crystal	case	method	remark	result
wurtzite Al0.75Sc0.25N with Mg on 4.17% of the cation sites and O on 4.17% of the anion sites	stress-free, one quasi-random Al34Sc12Mg2N46O2 cell, lowest unconstrained path found for polarization reversal in 48 formula units	DFT (LDA)	not checked against measurements	switching barrier 70.2 meV per formula unit
wurtzite Al0.67Sc0.33N with 16.7% B on the cation sublattice	film orientation (0001), -2% biaxial strain, single quasi-random Al24Sc16B8N48 supercell, lowest unconstrained path located for switching 48 formula units	r²SCAN+rVV10	not checked against measurements	switching barrier 55.8 meV per formula unit
wurtzite GaN alloyed with Mg at 4.17% of the metal sites and O at 4.17% of the non-metal sites	zero stress, one Ga46Mg2N46O2 SQS supercell, best unconstrained minimum-energy path found for switching 48 f.u.	DFT (r2SCAN)	not checked against measurements	switching barrier 107.8 meV per formula unit
HfO2 (Pca2₁)	(101) layer, -3% biaxial strain, lowest polarization-inversion path found with no constraint on the path, 32 formula units	r²SCAN+rVV10	not checked against measurements; the path passes a structure below both polar states; the saddle is unconfirmed; its saddle is one of uniform reversal	switching barrier 32.2 meV per formula unit
ferroelectric orthorhombic phase of ZrO2 with 12.5% Ge on cation sites, the dopants in a cluster of adjacent sites	free of stress, Zr28Ge4O64 per cell, coherent 180° polarization switching through the tetragonal (t) phase	DFT-PBEsol	not checked against measurements	switching barrier 27.8 meV per formula unit; energy of the reversed state relative to the start, with the dopants left in place -0.1 meV per formula unit; spontaneous polarization (half the charge switched along c) 38.2 μC/cm²
polar orthorhombic (Pca21) ZrO2 with Al on 6.25% of the cation sites and Ta on 6.25% of the cation sites	stress-free, one quasi-random Zr28Al2Ta2O64 cell, lowest unconstrained path found for polarization reversal in 32 formula units	DFT-PBEsol	not checked against measurements; the saddle is unconfirmed	switching barrier 14.4 meV per formula unit
ZrO2:Dy (Pca2₁, 6.25% cation-site substitution, 1.56% of O sites vacant for charge balance)	zero stress, one Zr30Dy2O63 SQS supercell, best unconstrained minimum-energy path found for switching 32 f.u.	DFT (r2SCAN)	not checked against measurements	switching barrier 28.3 meV per formula unit
wurtzite Al0.67Sc0.33N with 8.33% Lu on the cation sublattice	zero stress, one Al28Sc16Lu4N48 SQS supercell, best unconstrained minimum-energy path found for switching 48 f.u.	HSE06 on r²SCAN+rVV10 geometries	not checked against measurements	switching barrier 59.1 meV per formula unit
polar orthorhombic ZrO2 (space group 29) with a cation-site Ce fraction of 6.25%	(001) thin film, in-plane biaxial strain 0%, one Zr30Ce2O64 quasirandom supercell, homogeneous ferroelectric switching with the path passing through the tetragonal polymorph	HSE06 on r²SCAN+rVV10 geometries	not checked against measurements	switching barrier 33.6 meV per formula unit
HfO2:Mg (Pca2₁, 3.12% cation-site substitution, 1.56% of O sites vacant for charge balance)	(001) film, -3% biaxial strain, Hf31MgO63 SQS cell, homogeneous polarization switching with polar and spacer layers interchanged	DFT-PBEsol	not checked against measurements	switching barrier 80.9 meV per formula unit; energy of the reversed state relative to the start, with the dopants left in place 28.2 meV per formula unit; spontaneous polarization (half the charge switched along c) 59.9 μC/cm²
wurtzite Al0.75Sc0.25N with Ga on 8.33% of the cation sites	(0001) film at 0% biaxial strain, one quasi-random Al32Sc12Ga4N48 cell, lowest unconstrained path found for polarization reversal in 48 formula units	DFT-PBEsol	not checked against measurements	switching barrier 73.5 meV per formula unit
wurtzite Al0.75Sc0.25N with 16.7% La on the cation sublattice	(0001) thin film, in-plane biaxial strain -1%, one Al28Sc12La8N48 quasirandom supercell, homogeneous ferroelectric switching along the path through the planar h-BN-like configuration	DFT (LDA)	not checked against measurements	switching barrier 322.6 meV per formula unit; energy of the reversed state relative to the start, with the dopants left in place -7.1 meV per formula unit; spontaneous polarization (half the charge switched along c) 109.6 μC/cm²